## excess boron atom in a-MoN, in one cell, at the highest saddle of the easiest endless path, with nearby atoms N 1.97, Mo 2.02, Mo 2.04, Mo 2.25, Mo 2.25, Mo 2.55 Å away, without zero-point energy
RPBE on rescaled r²SCAN geometries results
remark: not checked against measurements; for H in metallic glasses such barriers are mostly above the measured ones; a learned potential made the glass
activation energy of permeation (per atom, from α-rhombohedral B): 2.32 eV
activation energy of diffusion: 3.16 eV

## CH$_{3}$C(CH)(CH$_{3}$)NH$_{2}$ adsorbed on the Mo(110) surface
rev-vdW-DF2 results
remark: this method missed its lab check
formation energy (against CH4(g), NH3(g) and H2(g)): 1.47 eV